With DFT (PBEsol), we obtain for La3Sc in No. 44 (-1.2% [010] uniaxial strain) (remark: doubtful: the average over energy may be far from the value at the Fermi level itself, and can even change the other way) a DOS near EF (about ±0.2 eV) of 1.724 states/eV per atom.
Calculations on ordered Ta0.25Nb0.75P in No. 25 ((010)-plane biaxial strain: +2.4%) with r2SCAN meta-GGA (remark: doubtful: the k-mesh, or the interpolation on it, may be too coarse) yield a DOS near EF (about ±0.2 eV) of 0.121 states/eV per atom.
Calculations on MnP-type iron monophosphide with DFT (PBE) (remark: doubtful) yield a DOS near EF (about ±0.2 eV) of 0.245 states/eV per atom.
Calculations on chromium vanadate in No. 65 (relaxed from Cmmm) with DFT-LDA yield a DOS near EF (about ±0.2 eV) of 0.382 states/eV per atom, a spin polarisation of the electronic states near the Fermi level of 92.23 % and a maximum local spin moment of 2.128 μB. Experiment gives CrVO4 (Cmcm) an ordered moment of 2.1 μB (for Cr, 4.2 K).
With DFT (PBE), we obtain for Cd3AsSb in No. 67 a DOS near EF (about ±0.2 eV) of 0.289 states/eV per atom.
Calculations on Mn3Fe3GaSi in No. 160 with DFT (PBE) (remark: doubtful) yield a DOS near EF (about ±0.2 eV) of 0.586 states/eV per atom, a spin polarisation of the electronic states near the Fermi level of 69.00 % and a maximum local spin moment of 2.473 μB.
Calculations on LaPt2Si in No. 166 (+2% [11-20] uniaxial strain) with DFT (PBEsol) yield a DOS near EF (about ±0.2 eV) of 0.442 states/eV per atom, an average vF of 6.335 10⁵ m/s, an E_strained − E_unstrained of 3.189 meV/atom and an axial stress under uniaxial loading (tensile positive) of 2.597 GPa.
With RPBE, we obtain for AgCu2Bi in F-43m (on the lattice of AgCu2Sn) a DOS near EF (about ±0.2 eV) of 0.329 states/eV per atom and an average vF of 7.444 10⁵ m/s.
Calculations on PbGe3 in P-4m2 (on the lattice of SnGe3) with WC (remark: doubtful) yield a DOS near EF (about ±0.2 eV) of 0.096 states/eV per atom.
With r2SCAN meta-GGA, we obtain for HgSb3 in No. 139 (in the unit cell of HgBi3) (remark: doubtful) a DOS near EF (about ±0.2 eV) of 0.526 states/eV per atom.
Calculations on antiperovskite Fe3AlC with DFT-LDA yield a DOS near EF (about ±0.2 eV) of 1.091 states/eV per atom, a spin polarisation of the electronic states near the Fermi level of -47.18 % and a maximum local spin moment of 0.374 μB.
Calculations on TaWC2 in No. 166 ((10-10)-plane biaxial strain: -3%) with DFT (PBEsol) yield a DOS near EF (about ±0.2 eV) of 0.362 states/eV per atom, an average vF of 7.579 10⁵ m/s, an E_strained − E_unstrained of 42.76 meV/atom and an average of the two in-plane principal stresses (tension taken as positive) of -22.19 GPa.
Calculations on PtPdCo4 in No. 166 with DFT (PBE) yield a DOS near EF (about ±0.2 eV) of 1.052 states/eV per atom and a maximum local spin moment of 1.968 μB.
With DFT-LDA, we obtain for Mg6AuSb in No. 38 (in the unit cell of Mg6CuSb) a DOS near EF (about ±0.2 eV) of 0.324 states/eV per atom.
With vdW-DF-cx, we obtain for Ga2SSe2 in No. 156 (external pressure of 3 GPa) a DOS near EF (about ±0.2 eV) of 0.250 states/eV per atom.
With DFT (PBE), we obtain for LuMnNi4In2 in No. 166 ((0001)-plane biaxial strain: +1.6%) a DOS near EF (about ±0.2 eV) of 0.610 states/eV per atom, a spin polarisation of the electronic states near the Fermi level of -22.86 %, a maximum local spin moment of 3.663 μB, an E_strained − E_unstrained of 5.295 meV/atom and an average of the two in-plane principal stresses (tension taken as positive) of 3.423 GPa.